DFT results

Calculations on 14H-SiC [P3m1] (-3.6% biaxial strain in the (0001) plane, other dimensions held) with DFT (PBEsol) yield a mean distance to the nearest neighbour of 1.837 Å, a shortest distance from C to its first shell of neighbours of 1.836 Å and a longest distance from C to its first shell of neighbours of 1.872 Å.
Calculations on Sr2HfZrO6 [Pmm2, #25] (on the lattice of Sr2HfTiO6) with DFT (PBEsol) yield a mean distance to the nearest neighbour of 2.115 Å and a mean distance from the Zr site to its 6 nearest neighbours of 2.017 Å.
With DFT (PBEsol), we obtain for Ti3AlN [Pm-3m] (on the lattice of Ti3InN) a mean distance to the nearest neighbour of 2.246 Å and a mean distance from the Al site to its 12 nearest neighbours of 2.934 Å.
With DFT (PBE), we obtain for Ti2Si3C5 [R3m, #160] (on the lattice of Zr2Si3C5) a mean distance to the nearest neighbour of 1.994 Å and a mean distance from the Ti site to its 4 nearest neighbours of 2.090 Å.
Calculations on Os3NiSb3As5 [Pm] (-3% biaxial strain in the (001) plane, other dimensions held) with DFT (PBE) yield a mean distance to the nearest neighbour of 2.471 Å, a shortest distance from As to its first shell of neighbours of 2.384 Å and a longest distance from As to its first shell of neighbours of 2.625 Å.
Calculations on TaNbRu5Co [Immm, #71] (+3% uniaxial strain along [100], other dimensions held) with DFT (PBE) yield a mean distance to the nearest neighbour of 2.732 Å, a shortest distance from Ta to its first shell of neighbours of 2.732 Å and a longest distance from Ta to its first shell of neighbours of 2.812 Å.
With DFT (PBE), we obtain for Ni3Cu3Sn2 [Pmm2, #25] (+3% shear strain between [010] and [001]) a mean distance to the nearest neighbour of 2.599 Å, a shortest distance from Cu to its first shell of neighbours of 2.518 Å and a longest distance from Cu to its first shell of neighbours of 2.953 Å.
With DFT (PBE), we obtain for FeCo2Pt2 [I4/mmm, #139] (on the lattice of FeCo2Ni2) a mean distance to the nearest neighbour of 2.416 Å and a mean distance from the Pt site to its 12 nearest neighbours of 2.594 Å.
With DFT (PBE), we obtain for La3AlO6 [R-3] (on the lattice of La3ScO6) a mean distance to the nearest neighbour of 2.178 Å and a mean distance from the Al site to its 6 nearest neighbours of 2.067 Å.
With DFT (PBEsol), we obtain for Pb2TiTaO6 [P4/mmm, #123] (+1% uniaxial strain along [100], other dimensions held) a mean distance to the nearest neighbour of 2.138 Å, a shortest distance from Pb to its first shell of neighbours of 2.692 Å and a longest distance from Pb to its first shell of neighbours of 2.972 Å.
With DFT (PBE), we obtain for Eu2STe [P4/mmm] (+2% uniaxial strain along [001], other dimensions held) a mean distance to the nearest neighbour of 3.109 Å, a shortest distance from Te to its first shell of neighbours of 3.109 Å and a longest distance from Te to its first shell of neighbours of 3.178 Å.
With DFT (PBEsol), we obtain for MgInAlO4 [R3m] (+2% uniaxial strain along [1-100], other dimensions held) a mean distance to the nearest neighbour of 1.952 Å, a shortest distance from O to its first shell of neighbours of 1.860 Å and a longest distance from O to its first shell of neighbours of 2.203 Å.
Calculations on CuBi [R-3m, #166] (on the lattice of CuIn) with DFT (PBEsol) yield a mean distance to the nearest neighbour of 2.743 Å and a mean distance from the Bi site to its 6 nearest neighbours of 2.743 Å.
With DFT-LDA, we obtain for Pd2NiCd [Pmm2] (on the lattice of Pd2NiZn) a mean distance to the nearest neighbour of 2.576 Å and a mean distance from the Cd site to its 12 nearest neighbours of 2.639 Å.
With DFT (PBEsol), we obtain for a nanosheet of indium trichloride a mean distance to the nearest neighbour of 2.526 Å, a height between the outermost atoms of 2.897 Å, a lattice constant a of 6.421 Å and a mean distance from the In site to its 6 nearest neighbours of 2.526 Å.
With DFT-LDA, we obtain for LuBiAl2O6 [P4/mmm, #123] (on the lattice of LaBiAl2O6) a mean distance to the nearest neighbour of 2.007 Å and a mean distance from the Lu site to its 12 nearest neighbours of 2.602 Å.
Calculations on a nanosheet of ZrSnN2Cl2 (-2% biaxial strain in its plane) with DFT (PBEsol) yield a mean distance to the nearest neighbour of 2.279 Å, a height between the outermost atoms of 6.544 Å, a shortest distance from N to its first shell of neighbours of 2.057 Å and a longest distance from N to its first shell of neighbours of 2.365 Å.
Calculations on gallium(II) selenide [P6_3/mmc, #194] (on the lattice of GaS) with PBE+D3(BJ) yield a mean distance to the nearest neighbour of 2.419 Å and a mean distance from the Se site to its 3 nearest neighbours of 2.428 Å.
With DFT (PBE), we obtain for Sc5N4P [C2/m] (-1.5% uniaxial strain along [010], other dimensions held) a mean distance to the nearest neighbour of 2.233 Å, a shortest distance from P to its first shell of neighbours of 2.534 Å and a longest distance from P to its first shell of neighbours of 2.556 Å.
With DFT (PBEsol), we obtain for ZrW3Si2Ge2 [Pmm2, #25] (on the lattice of ZrTi3Si2Ge2) a mean distance to the nearest neighbour of 2.639 Å and a mean distance from the W site to its 12 nearest neighbours of 2.841 Å.
With DFT (PBEsol), we obtain for a nanosheet of ordered AlSe0.5S0.5 (-0.75% biaxial strain in its plane) a mean distance to the nearest neighbour of 2.375 Å, a height between the outermost atoms of 4.871 Å, a shortest distance from S to its first shell of neighbours of 2.331 Å and a longest distance from S to its first shell of neighbours of 2.331 Å.
Calculations on siderite (ferrous carbonate) [R-3c, #167] (+3% uniaxial strain along [1-100], other dimensions held) with r2SCAN meta-GGA yield a mean distance to the nearest neighbour of 1.462 Å, a shortest distance from O to its first shell of neighbours of 1.294 Å and a longest distance from O to its first shell of neighbours of 1.294 Å.
Calculations on ordered Sn0.5Ge0.5 [F-43m, #216] (-1.5% biaxial strain in the (110) plane, other dimensions held) with DFT (PBE) yield a mean distance to the nearest neighbour of 2.663 Å, a shortest distance from Ge to its first shell of neighbours of 2.663 Å and a longest distance from Ge to its first shell of neighbours of 2.671 Å.
With DFT (PBEsol), we obtain for Pd3Pt3Si2 [Pmmm] (on the lattice of Pd3Ni3Si2) a mean distance to the nearest neighbour of 2.570 Å and a mean distance from the Pt site to its 12 nearest neighbours of 2.587 Å.
Calculations on HfTiCo3GeSi3 [Pm] (+4.5% shear strain between [010] and [001]) with DFT (PBE) yield a mean distance to the nearest neighbour of 2.386 Å, a shortest distance from Hf to its first shell of neighbours of 2.632 Å and a longest distance from Hf to its first shell of neighbours of 3.187 Å.
With DFT (PBEsol), we obtain for Zr2NiAuIn [Cmmm, #65] (+1.2% shear strain between [001] and [010]) a mean distance to the nearest neighbour of 2.663 Å, a shortest distance from In to its first shell of neighbours of 2.866 Å and a longest distance from In to its first shell of neighbours of 3.375 Å.
With DFT (PBE), we obtain for ordered Cd0.2Zn0.8Te [I-4m2, #119] (+1.5% biaxial strain in the (001) plane, other dimensions held) a mean distance to the nearest neighbour of 2.727 Å, a shortest distance from Te to its first shell of neighbours of 2.709 Å and a longest distance from Te to its first shell of neighbours of 2.862 Å.
With DFT (PBE), we obtain for ordered AlAs0.5Sb0.5 [P3m1, #156] (+2% uniaxial strain along [0001], other dimensions held) a mean distance to the nearest neighbour of 2.565 Å, a shortest distance from Al to its first shell of neighbours of 2.527 Å and a longest distance from Al to its first shell of neighbours of 2.730 Å.
Calculations on Ga3AlN3P [P3m1, #156] (+4.5% shear strain between [11-20] and [1-100]) with DFT (PBEsol) yield a mean distance to the nearest neighbour of 1.977 Å, a shortest distance from Ga to its first shell of neighbours of 1.950 Å and a longest distance from Ga to its first shell of neighbours of 2.216 Å.
Calculations on Pb2TiNbO6 [P4/mmm, #123] (+1.5% shear strain between [100] and [001]) with DFT (PBEsol) yield a mean distance to the nearest neighbour of 2.128 Å, a shortest distance from Nb to its first shell of neighbours of 1.991 Å and a longest distance from Nb to its first shell of neighbours of 2.004 Å.
With DFT (PBE), we obtain for AlInGaN3 [I4mm, #107] (on the lattice of ScInGaN3) a mean distance to the nearest neighbour of 2.064 Å and a mean distance from the Al site to its 6 nearest neighbours of 2.206 Å.
Calculations on Pd2AlSi2 [P-3m1, #164] (on the lattice of Co2AlSi2) with DFT (PBEsol) yield a mean distance to the nearest neighbour of 2.228 Å and a mean distance from the Pd site to its 11 nearest neighbours of 2.471 Å.